Computed values

1. the reaction Ru(tmm)(CO)2* → Ru(CO)2* + tmm* on Ru(10-11), tmm: trimethylenemethane: optB88-vdW//rev-vdW-DF2 (remark: the same calculation in rev-vdW-DF2 missed its lab check) activation energy (E_a) relative to the adsorbed reactant state 0.68 eV
2. the reaction AlH2Cl* → AlHCl* + H* on Mo(110): r2SCAN+rVV10//rev-vdW-DF2 (remark: the same calculation in rev-vdW-DF2 missed its lab check) activation energy (E_a) relative to the adsorbed reactant state 0.02 eV, transition-state level on the energy profile, with the gas-phase reactant as zero -3.43 eV
3. reaction Rh(EtCp)(cod)* → Rh(cyclo[C(CHCH3)CHCHCHCH])(cod)* + H* on Rh(111) precovered with 1.3 (EtCp) per nm², 1.57 nm² cell, cod: 1,5-cyclooctadiene: r2SCAN+rVV10//rev-vdW-DF2 (remark: the same calculation in rev-vdW-DF2 missed its lab check on clean surfaces' barriers; the slab's lower magnetic state isn't used) activation energy (E_a) relative to the adsorbed reactant state 0.29 eV, TS energy shift, covered minus clean surface, gas-referenced 0.41 eV
4. bond cleavage in MoNF3* yielding MoNF2* and F* on the Mo/N-terminated (001) facet of β-phase Mo2N: optB88-vdW//rev-vdW-DF2 (remark: the same calculation in rev-vdW-DF2 missed its lab check) activation energy (E_a) relative to the adsorbed reactant state 0.78 eV
5. AlH3(N(CH3)3)* → AlH2(N(CH3)3)* + H* on Ir(111): optB88-vdW//rev-vdW-DF2 (remark: the same calculation in rev-vdW-DF2 missed its lab check; it probably has a faster way to split) activation energy (E_a) relative to the adsorbed reactant state 0.13 eV, transition-state level on the energy profile, with the gas-phase reactant as zero -4.14 eV
6. reaction Ni(acac)* → Ni(CH3C(O)CHC(CH2)O)* + H* on Ni/Si-terminated NiSi(010) (axes b < a < c), acac: acetylacetonate: optB88-vdW//rev-vdW-DF2 (remark: the same calculation in rev-vdW-DF2 missed its lab check) activation energy (E_a) relative to the adsorbed reactant state 0.85 eV